Computed values

We ran TM on the (100) Mo<sub>2</sub>As<sub>3</sub> surface (space group P2<sub>1</sub>/m) (12.0 Å film) (remark: doubtful: it includes the strain energy of another functional's geometry) and found that its surface formation energy is 1.02 J/m2.
We ran r²SCAN+SOC on the (10-10) Hf<sub>3</sub>Au<sub>2</sub>CuAl<sub>3</sub> surface (space group P-62m) (17.5 Å film) (remark: doubtful: it includes the strain energy of another functional's geometry) and found that its surface formation energy is 2.05 J/m2.
When the (110) CoFe surface (space group Pm-3m) (7.9 Å film) is calculated with r2SCAN, the surface formation energy is 2.68 J/m2.
When the (101) surface of Ba2Cu3BiO6 (space group P4/mmm) (7.3 Å film) is calculated with HSE06 (remark: doubtful: it includes the strain energy of another functional's geometry), the surface formation energy is 0.64 J/m2.
When the (001) IrBiP surface (space group P2<sub>1</sub>/c) (5.9 Å film) is calculated with PET-MAD-S 1.6 (machine-learned potential), the surface formation energy is 1.09 J/m2.
We ran vdW-DF-C09 on the (010) surface of WV2IrO8 (space group Imm2) (9.9 Å film) (remark: doubtful: it includes the strain energy of another functional's geometry) and found that its surface formation energy is 1.22 J/m2.
When the (100) FeRhPd surface (space group P4/nmm) (6.7 Å film) is calculated with HSE06 (remark: doubtful: it includes the strain energy of another functional's geometry), the surface formation energy is 1.79 J/m2.
We ran vdW-DF-cx on the (11-20) surface of CsSnSbBr6 (space group P312) (11.2 Å film) (remark: doubtful: it includes the strain energy of another functional's geometry) and found that its surface formation energy is 0.15 J/m2.
We ran HSE06 on the (11-20) HgZn<sub>2</sub>S<sub>2</sub>Se surface (space group R3m) (3.9 Å film) and found that its surface formation energy is 0.17 J/m2.
When the (001) Y<sub>3</sub>Ge<sub>2</sub>Si<sub>2</sub> surface (space group C2/m) (6.7 Å film) is calculated with LDA (remark: doubtful: it includes the strain energy of another functional's geometry), the surface formation energy is 1.29 J/m2.
When the (001) SrIrSi surface (space group P2<sub>1</sub>3) (12.9 Å film) is calculated with r²SCAN+D3(BJ), the surface formation energy is 1.28 J/m2.
We ran r²SCAN+rVV10+SOC on the (110) Hf<sub>2</sub>PdAu<sub>3</sub> surface (space group P4mm) (9.9 Å film) (remark: doubtful: it includes the strain energy of another functional's geometry) and found that its surface formation energy is 1.81 J/m2.
When the (001) surface of LiInSi2O6 (space group C2/c) (5.1 Å film) is calculated with vdW-DF (remark: doubtful: it includes the strain energy of another functional's geometry), the surface formation energy is 1.29 J/m2.
We ran r2SCAN on the (001) In<sub>5</sub>As<sub>3</sub>Sb<sub>2</sub> surface (space group C2/m) (13.1 Å film) (remark: doubtful: it includes the strain energy of another functional's geometry) and found that its surface formation energy is 0.34 J/m2.
We ran PET-MAD-S 1.6 (machine-learned potential) on the (101) surface of AgIn8 (space group I4/mmm) (8.2 Å film) (remark: doubtful: the cells may differ in a second way, such as a distortion that only some of them made, so their differences needn't come from the stated change) and found that its surface formation energy is 0.40 J/m2.
We ran r²SCAN+SOC on the (11-20) ScHfN surface (space group P3m1) (6.4 Å film) (remark: doubtful: it includes the strain energy of another functional's geometry) and found that its surface formation energy is 1.99 J/m2.